First-principles data

Calculations on SiH3(NMe2) adsorbed on bare Cu(110) (coverage 0.93 per nm², intact) with r²SCAN+rVV10 (remark: at best metastable, as a reacted form is lower in r2SCAN+rVV10) yield a shortest bond from adsorbate Si to surface Cu of 2.41 Å, a shortest bond from adsorbate N to surface Cu of 2.10 Å, a shortest bond from adsorbate H to surface Cu of 1.61 Å, a largest change in Si-H bond length on adsorption of 0.209 Å, a largest change in Si-N bond length on adsorption of 0.120 Å and a largest change in C-N bond length on adsorption of 0.023 Å.